Computed values

Compound & Space group & System & Method & Remark & B0 [GPa] & experimental value \\
\hline
Ba2CdBi2 & Cmc21 & - & PET-OMat-S (machine-learned potential) & - & 24 & - \\
CuCd2ScTe4 & I-42m, tetragonal & using the CuCd2GaTe4 cell parameters & PET-MAD-S 1.6 (machine-learned potential) & - & 55 & - \\
Mn7Ru & I4/mmm, tetragonal & - & MACE-MPA-0 (machine-learned potential) & not the ground state & 140 & - \\
V3MoC4 & P4/mmm, tetragonal & - & r²SCAN & - & 326 & - \\
Ti5VC6 & C2/m, monoclinic & - & SevenNet-0 (machine-learned potential) & - & 286 & - \\
NiGe2 & Fm-3m, cubic & - & PET-OMat-S (machine-learned potential) & - & 108 & - \\
BaMoSe3 & Pm-3m & - & PBEsol & - & 80 & - \\
Cu2TiN2 & P-3m1, trigonal & - & GAM & - & 137 & - \\
ScSbRu2O6 & C2/m & - & MACE-MPA-0 (machine-learned potential) & - & 186 & - \\
ZrFeRhIn & F-43m & - & MACE-MPA-0 (machine-learned potential) & - & 136 & - \\
CsCl-type PuS & - & - & r²SCAN & - & 90 & PuS (Fm-3m): bulk modulus = 119 GPa \\
LiAg6Al & P4/mmm, tetragonal & - & SevenNet-l3i5 (machine-learned potential) & - & 82 & - \\
Fe2PtCo2NiGa2 & P-4m2, tetragonal & - & PBEsol & - & 209 & - \\
V6PtAl & Pm-3, cubic & - & r²SCAN & - & 207 & - \\
CaMn2NbO6 & P1, triclinic & - & PBEsol & - & 130 & - \\
TiAlO3 & Pnma, orthorhombic & - & MACE-MPA-0 (machine-learned potential) & - & 215 & - \\
C4Br4S3 & P-1, triclinic & - & HSE06+D3(BJ) & - & 11 & - \\
Mo3Co2Ni & P-6m2, hexagonal & - & PBEsol & doubtful: the cell is unstable against strain in DFT & 257 & - \\
Sc3Au2Ga4 & C2/m, monoclinic & - & SevenNet-0 (machine-learned potential) & - & 88 & - \\
Mg2Zn2S3Te & R3m & - & PBEsol & - & 57 & - \\
SiGe & Pmma & - & PBEsol & - & 81 & - \\
Mg3Y4Ga & P4/mmm, tetragonal & - & PET-OMat-S (machine-learned potential) & - & 44 & - \\
Hf2GeAs3 & P-4m2, tetragonal & - & PBEsol & - & 124 & - \\
Hf5Al2N3 & R-3m, rhombohedral & - & PET-MAD-S 1.6 (machine-learned potential) & - & 160 & - \\